DFT results

| Formula | System | Method | Remark | Solution energy (taking up fluorite CeO2 and giving off monoclinic HfO2) [eV per Ce] |
|---|---|---|---|---|
| free-standing (001) slab of polar orthorhombic (Pca21) HfO2 with 6 cation layers | cerium substituted for hafnium in the surface cation layer on the positive polar side, 1 per 52 Å² (1×2) cell, each cell with 2 OH⁻ added on the positive side and 2 H⁺ on the negative, polar axis along c | PBEsol on r2SCAN+rVV10 geometries | not checked against measurements | -0.294 |